FeGeN2 [P63/mmc, No. 194] | PET-OMat-S (machine-learned potential) | lowest Γ-point phonon frequency excluding acoustic modes (imaginary reported as negative) 80.25 cm-1
SrCoO6Br [P312], +1% uniaxial strain along [0001] | DD-RSH-CAM | calculated direct band gap 4.919 eV
spinel CdIn2O4 [Fd-3m], -2% biaxial strain in the (110) plane | DFT (PBEsol) (remark: doubtful) | static dielectric constant ε_0 11
In3GaAs3Sb [Pm], -0.75% uniaxial strain along [001] | r2SCAN meta-GGA | lowest Γ-point phonon frequency excluding acoustic modes (imaginary reported as negative) 36.06 cm-1